{"formula": "vacancy-compensated Sb-doped Pca2₁ Hf0.5Zr0.5O2, Sb on 12.5% of cation sites and vacancies on 3.12% of O sites", "case": "zero stress, one Hf14Zr14Sb4O62 special quasirandom structure (SQS)", "xc": "r²SCAN", "remark": "not checked against measurements; uncertain, as one strain is very soft", "arithmetic mean of the Voigt and Reuss bulk moduli [GPa]": 145, "polycrystalline shear modulus in the Hill approximation [GPa]": 70}
{"formula": "an As dangling bond (backed by one Al, one Ga and one In) with O in place of the As near the interface of Al2O3 on As-terminated In0.5Ga0.5As(001)", "case": "0.8 Å into the In0.5Ga0.5As from interface 2, the lower As-terminated (001) face of In0.5Ga0.5As against Al2O3", "xc": "r²SCAN", "remark": "one site in one model; shallow levels aren't counted", "q(E_F = E_VBM), In0.5Ga0.5As [e]": 0.00, "stable charge q at the In0.5Ga0.5As conduction-band edge Fermi level position [e]": -2}
{"formula": "the reaction AlH2Cl* → AlH2* + Cl* on W(110)", "xc": "rev-vdW-DF2", "remark": "the barrier may be far too high, as the path may not begin at the reactant's lowest pose", "stretched Al-Cl bond length in the TS geometry (bond breaking) [Å]": 3.02, "magnitude of the TS imaginary frequency with the slab atoms held fixed [cm-1]": 128, "Q_ads^TS (Bader, net) [e]": -0.51, "zero-point energy contribution to the forward activation barrier [eV]": -0.04}
{"formula": "SiMe3(NMe2) adsorbed on bare α-Al2O3(0001)", "case": "coverage 0.73 per nm², intact", "xc": "r²SCAN+rVV10", "Q_Bader(adsorbate), net [e]": 0.01, "adsorption-induced change in vacuum level, ΔE_vac [eV]": -0.67}
{"formula": "SiO2 on a 4H-SiC(1-100) substrate", "case": "interstitial H (charge -1; 0.6 Å into the amorphous SiO2 from the interface; nearest its centre are H at 0.0 Å, O at 1.0 Å and C at 1.9 Å) in a stack", "xc": "PBEsol on HSE06 geometries", "remark": "atoms' shifts narrowly missed their lab check; one small model of the interface; the H stays a proton, with its electrons on the stack's own atoms", "O 1s ΔBE due to the defect (initial state, single atom, r = 1.0 Å from the defect centre) [eV]": -1.76, "C 1s ΔBE due to the defect (initial state, single atom, r = 1.9 Å from the defect centre) [eV]": -3.03, "Si 2p ΔBE due to the defect (initial state, single atom, r = 2.1 Å from the defect centre) [eV]": -0.87, "O 1s ΔBE due to the defect (initial state, single atom, r = 2.3 Å from the defect centre) [eV]": -0.54, "O 1s ΔBE due to the defect (initial state, single atom, r = 2.7 Å from the defect centre) [eV]": -0.30, "Si 2p ΔBE due to the defect (initial state, single atom, r = 2.8 Å from the defect centre) [eV]": -0.65}
{"formula": "RhF3* dissociation to RhF2* + F* at the (111) surface of rhodium", "xc": "r²SCAN+rVV10//rev-vdW-DF2", "remark": "this method puts whole depositions too far uphill; the slab's lower magnetic state isn't used", "energy change of the surface reaction, each species adsorbed on its own [eV]": -0.18}
{"formula": "reaction 2 CoCp2(g) + 9 AlH3(N(CH3)3)(g) → Co2Al9(s) + 9 N(CH3)3(g) + 10 C2H4(g) + 7/2 H2(g)", "xc": "RPBE//rev-vdW-DF2", "remark": "this method missed its lab check, putting depositions too far uphill", "ZPE-uncorrected reaction energy (electronic energies only) [eV]": -8.16, "ΔG_rxn (200 °C, each gas at 1 bar) [eV]": -14.92, "ΔG_rxn (300 °C, each gas at 1 bar) [eV]": -16.50, "ΔG_rxn (400 °C, each gas at 1 bar) [eV]": -18.07}
{"formula": "methylated amorphous SiO2 (a model of SiOCH), with 2.8 Si-CH3 and 1.4 OH per nm²", "case": "reaction O-[C5H15N2Si]* + Ru(EtCp)2 → O-Ru(EtCp)* + [C5H15N2Si]EtCp (Ru(EtCp)2 = bis(ethylcyclopentadienyl)ruthenium) at a full inhibitor layer of tris(dimethylamino)(methyl)silane (bound by SiMe(NMe2)3 + H* → SiC5H15N2* + C2H7N; 0.7 per nm²), 1.45 nm² cell", "xc": "r²SCAN+rVV10", "remark": "not checked against measurements; from a constrained structure, not a true saddle; one patch of a glass that a learned potential made; the slab may have a lower form", "apparent activation energy relative to the separated reactants [eV]": 3.51, "activation energy E_a referenced to the adsorbed state [eV]": 4.22}
{"formula": "amorphous In-Ga-Zn oxide (In:Ga:Zn = 4:2:3)", "case": "Ga atom (bonded to 4 O; 3.08 Å from the defect) at interstitial H (charge -1; as a hydroxyl; nearest metals Zn at 2.5 Å, In at 2.7 Å, In at 2.7 Å, In at 2.9 Å and Ga at 3.1 Å)", "xc": "LAK on r²SCAN geometries", "remark": "such values missed their lab check; a learned potential made the glass; it may ionize in a larger cell; metals trap two of the electrons, and in HSE06 such forms are almost never as stable as charge +1", "C_Q(⁷¹Ga) [MHz]": -23.6}
{"formula": "Li and V co-doped wurtzite AlN (4.17% and 4.17% of cation sites, respectively)", "case": "cell and ions relaxed to zero stress, one Al44Li2V2N48 SQS cell, single ferroelectric domain", "xc": "r²SCAN", "remark": "the same calculation in r2SCAN+rVV10 missed its lab check", "piezoelectric charge coefficient (d33) [pm/V]": 6.0, "piezoelectric charge coefficient (d31) [pm/V]": -2.3, "piezoelectric charge coefficient (d15) [pm/V]": -2.2, "effective piezoelectric coefficient d33,f of a clamped film along c [pm/V]": 4.60}
{"formula": "gas-phase dissociative electron attachment e⁻ + MoCp(allyl)(CO) → MoCp(CO)⁻ + allyl", "xc": "ωB97M-V//ωB97X-D3(BJ)", "remark": "not checked against measurements; a ground state's spin is unsure", "thermochemical threshold at 0 K [eV]": 2.65}
{"formula": "titanium (Ti)", "sg": "No. 194", "case": "interstitial B (B_{i}) diffusion, highest TS for 2D diffusion in the (001) plane, B coordination: 6 Ti", "xc": "r²SCAN", "B Bader charge [e]": -2.14, "boron atomic volume V from Bader partitioning [Å^3]": 16.2}
{"formula": "V_O + 2 H near the amorphous SiO2/amorphous InGaZnO4 interface, model 2", "case": "in the amorphous SiO2, 1.8 Å away from interface 2", "xc": "HSE06", "remark": "one site in one model; the passivant doesn't stay bonded at the defect; its depth differs with its charge; not checked against measurements", "binding energy relative to 2 separated H interstitials 5.0 Å deep in amorphous SiO2 (positive for binding), with the Fermi level at the a-InGaZnO4 VBM [eV]": 0.59}
{"formula": "amorphous Si3N4 with 4.3 NH2 and 4.3 NH per 100 Å² of surface", "case": "reaction [C5H7O2]* + Mo(CO)6 → [C5H7O2]Mo(CO)5* + CO at a full inhibitor layer of acetylacetone (enol) (bound by Hacac + NH2* → C5H7O2* + NH3; 3.4 per nm²), 1.16 nm² supercell, gas pressure 10 Pa", "xc": "transition-state theory on HSE06-D3(BJ)//r²SCAN+rVV10", "remark": "not checked against measurements; its edge-sharing tetrahedra may be unusually reactive; one patch of a glass that a learned potential made; the slab has a lower form; with estimated vibrations", "log10 of the site-normalized net reaction rate in s⁻¹ at 150 °C, with competing channels neglected": -8.3, "log10 of the site-normalized net reaction rate in s⁻¹ at 250 °C, with competing channels neglected": -6.6, "log10 of the site-normalized net reaction rate in s⁻¹ at 350 °C, with competing channels neglected": -5.4}
{"formula": "B2 PdLu", "case": "(111)-oriented single crystal, current in the (111) plane at 90° to [10-1], completely diffuse boundary scattering at the surfaces", "xc": "r²SCAN + a Boltzmann size-effect model", "remark": "not checked against measurements; its bulk resistivity comes from a calculation that missed its lab check", "thin-film resistivity at 295 K and 5 nm thickness [μΩ·cm]": 17.8, "thin-film resistivity at 295 K and 10 nm thickness [μΩ·cm]": 12.7, "thin-film resistivity at 295 K and 20 nm thickness [μΩ·cm]": 10.1}
{"formula": "short-circuited RhAl(001)/wz-Al0.67Sc0.33N(0001)/RhAl(001) heterostructure with each electrode terminated by its Al plane", "case": "8 cation layers, cation-ordered alloy with the minority species in zigzag chains, CsCl-structured RhAl strained into lattice match with the film, sharp-interface monodomain model", "xc": "TASK on r²SCAN+rVV10 geometries", "remark": "not checked against measurements; the electrode is strained by up to 5.3%", "out-of-plane electric field E_z inside the film (negative if antiparallel to P) [MV/cm]": 7.3}
{"formula": "amorphous InGaZnO4 generated with a cooling rate of 270 K/ps", "case": "O atom (bonded to 2 In and 1 Zn; 3.04 Å from the defect) at an O vacancy (charge 0; the missing O was bonded to 2 In and 2 Zn; nearest metals Zn at 1.7 Å, In at 1.9 Å, In at 2.1 Å, Zn at 2.6 Å and Zn at 3.2 Å)", "xc": "HSE06 on r²SCAN geometries", "remark": "such values missed their lab check; a learned potential made the glass", "NQCC C_Q for ¹⁷O [MHz]": 4.54}
{"formula": "bare NiAl(110) following sulfur adsorption, 4.3 × 10¹⁴ cm⁻² S added", "case": "removal of one surface atom as Ni(g), 0.92 nm^2 surface supercell", "xc": "RPBE//r²SCAN+rVV10", "remark": "not checked against measurements; an upper bound", "E_removal (easiest site found, any ligands from the surface) [eV]": 4.93}
{"formula": "freestanding polar orthorhombic (Pmn2_1) HfO2 (101) slab with 6 cation layers", "case": "indexed on a 3.4 × 5.1 × 3.8 Å cell, with 1 × (OH⁻ added on the positive face and H⁺ added on the negative face) per 26 Å² cell, faces named by its polarization as cut", "xc": "r²SCAN+rVV10", "remark": "not checked against measurements", "E(parent bulk) − E(monoclinic P21/c bulk) [meV per cation]": 109.9}
{"formula": "atomic fluorine adsorbed on the clean (111) facet of Au", "case": "adsorbate loading of 0.86 per nm²", "xc": "rev-vdW-DF2", "remark": "the same calculation in r2SCAN+rVV10 missed its lab check; the real surface's reconstruction is left out", "electronic adsorption energy ΔE_ads, exothermic negative [eV]": -3.05, "adsorption energy referenced to half a gas-phase F2 molecule [eV]": -1.87}
{"formula": "gallium zinc oxide (amorphous, 1 Ga per 2 Zn)", "case": "O atom (bonded to 4 Zn; 2.68 Å from the defect) at an O vacancy holding two H (charge 0; as two H on metals; the missing O was bonded to 1 Ga and 3 Zn; nearest metals Zn at 1.6 Å, Ga at 1.9 Å, Zn at 1.9 Å, Zn at 3.0 Å and Zn at 3.2 Å)", "xc": "HSE06 on r²SCAN geometries", "remark": "such values missed their lab check; a learned potential made the glass", "NQCC C_Q for ¹⁷O [MHz]": 3.08}
{"formula": "alpha-TeO2", "sg": "P41212", "case": "H on O's site", "xc": "DD-RSH-CAM", "H–Te nearest-neighbour bond length for charge +1 [Å]": 1.69, "displacement of H from the lattice site in charge state +1 [Å]": 0.35, "H–Te nearest-neighbour bond length for charge -1 [Å]": 1.71, "displacement of H from the lattice site in charge state -1 [Å]": 1.04}
{"formula": "single Al adatom on the Zr-terminated P6/mmm Zr4Al3(10-10) surface", "case": "unreconstructed surface, lowest-energy termination", "xc": "GGA-PBEsol", "remark": "not checked against measurements", "effective formation energy at 300 °C relative to the stoichiometric bulk crystal [eV]": 0.70}
{"formula": "Mg adatom on free-standing tetravacancy graphene (missing one C and its 3 nearest neighbours)", "xc": "RPBE on r²SCAN+rVV10 geometries", "remark": "the same calculation in r2SCAN+rVV10 missed its lab check", "binding energy at the most stable site, relative to the free atom (positive = bound) [eV]": 0.42, "energy at the penetration transition state, referenced to the free atom [eV]": -0.39, "energy change from an adatom on the pristine sheet to the most stable site [eV]": -0.47, "E_TS for penetration vs. adatom on the pristine sheet [eV]": -0.44}